Calculated properties

| formula | space group | system | theory | remark | electron work function [eV] |
|---|---|---|---|---|---|
| (110)-oriented PtSi₂ surface | Pnnm, orthorhombic | slab thickness = 12.3 Å | GGA-PBEsol | - | 4.60 |
| (100)-oriented GeRhRuTa surface | I-4m2, tetragonal | slab thickness = 4.0 Å | HSE | - | 4.32 |
| PdHg | P213 | (001) surface, 5.2 Å film | HSE | - | 4.30 |
| (100)-oriented Ga₂VZn surface | I-4m2, tetragonal | slab thickness = 9.1 Å | HSE | doubtful | 4.25 |
| NbS₆SnW | Cm, monoclinic | 2D slab, number of layers: 2 | LDA | - | 6.08 |
| Cd5ZnO6 | C2/m | (010) surface, 4.9 Å film | HSE | doubtful | 5.08 |
| (001)-oriented CaCu₂In surface | Pmma, orthorhombic | slab thickness = 7.2 Å | HSE | - | 3.75 |
| ClHLu | - | F_H in a sheet, sublattice concentration 1/8 | r²SCAN+rVV10 | doubtful | 3.24 |
| (11-20)-oriented BaO₆PdSb surface | P312, trigonal | slab thickness = 7.9 Å | GGA-PBEsol | - | 6.49 |
| (0001)-oriented Ba₃CaSr₃ surface | P6₃/m, hexagonal | slab thickness = 13.7 Å | HISS | - | 2.59 |
| (010)-oriented Al₄CoCu₅ surface | C2/m, monoclinic | slab thickness = 5.9 Å | GGA-PBEsol | - | 4.70 |
| HfTi4MoN6 | C2/m | (100) surface, 4.5 Å film | HSE | - | 3.49 |
| (100)-oriented AsScSr surface | P4/nmm, tetragonal | slab thickness = 6.4 Å | r²SCAN+D3(BJ)-ATM | doubtful | 3.05 |
| LaSi₃Ta | - | film, in (11-20) orientation,, approximately 9 Å thick, indexed in the ordered unit cell, with Sn on the outermost Si sites | GGA-PBEsol | - | 4.21 |
| CaOBr | - | Te substituting for Br in a sheet, 1 in 8 | GGA-PBEsol | doubtful: the cell isn't fully relaxed | 6.18 |
| (110)-oriented CaGeSr surface | F-43m, cubic | slab thickness = 7.8 Å | PBEsol+D3(BJ) | - | 2.45 |
| (110)-oriented C₅HfTa₄ surface | I4/m, tetragonal | slab thickness = 10.0 Å | r²SCAN+SOC | - | 3.79 |
| (0001)-oriented C₂V₃ surface | R-3c, rhombohedral | slab thickness = 6.8 Å | r²SCAN | - | 5.36 |
| (100)-oriented AsB₃N₂ surface | I-4m2, tetragonal | slab thickness = 7.1 Å | PBEsol+D3(BJ) | doubtful | 4.14 |
| (110)-oriented CoNiZn₂ surface | Fm-3m, cubic | slab thickness = 4.0 Å | BEEF-vdW | - | 4.46 |
| (100)-oriented MnPt₂Ta surface | I4/mmm, tetragonal | slab thickness = 3.9 Å | PBEsol+SOC | - | 4.80 |
| (110)-oriented Al₂Ru₃Ti surface | P4/mmm, tetragonal | slab thickness = 8.5 Å | GGA-PBEsol | - | 4.70 |
| (110)-oriented NbPdTiZn surface | P4mm, tetragonal | slab thickness = 7.9 Å | GGA-PBEsol | - | 4.21 |
| (001)-oriented Bi₄Sc₅Sn surface | I4/m, tetragonal | slab thickness = 8.9 Å | LDA | doubtful | 4.66 |